Within r2SCAN+rVV10, H2O adsorbed on a full inhibitor layer of HCOOH (bound by HCOOH + OH* → CHO2* + H2O; 6.7 per nm²) on a-HfO2 with an OH site density of 6.7 sites/nm² (1.19 nm² cell) (remark: one patch of a glass that a learned potential made) is found to have a shortest distance from the molecule's O to the surface's Hf of 2.39 Å, a shortest distance from the molecule's H to the surface's O of 2.05 Å and a net Bader charge of the adsorbed molecule of 0.04 e.